{"compound": "adsorbed Mo(CO)6 on a fluorinated monoclinic ZrO2 (-111) surface carrying 18.0 F atoms per nm²", "system": "coverage 0.75 per nm², intact", "method": "r2SCAN+rVV10", "remark": "the surface is metastable, as it has a lower form; a bond of the surface opens", "shortest bond from adsorbate O to surface Zr [Å]": 2.49, "largest change in Mo-C bond length on adsorption [Å]": -0.060, "largest change in C-O bond length on adsorption [Å]": 0.021}